With vdW-DF-cx, we obtain for a sheet of ordered GeTe0.5Se0.5 (space group Pmc21) (1-layer slab) a hole mass (harmonic mean over directions) of 0.199 m_e.